First-principles data

1. (0001) face of alpha-quartz SiO2 bearing 9.7 geminal silanols per square nanometer, etch step (*O)2SiF2 + NH3(g) → (*O)SiF2(NH2) + *OH (NH3 breaking the Si-O back bond), lateral cell size: 1.44 nm²: r2SCAN+rVV10 (remark: not checked against measurements) pre-reaction adsorption energy (negative = favorable) -0.81 eV, product energy minus the sum of the isolated reactant energies 0.49 eV, product energy relative to the separated reactants at the best site found -0.01 eV
2. amorphous InGaZnO4 of low density (4.75 g/cm³), Ga atom (bonded to 4 O; 2.82 Å from the defect) at interstitial H (charge +1; as a hydroxyl; nearest metals In at 2.8 Å, In at 2.8 Å, Ga at 2.8 Å, In at 2.9 Å and Ga at 2.9 Å): LAK on r2SCAN geometries (remark: such values missed their lab check; a learned potential made the glass) ⁷¹Ga C_Q 20.6 MHz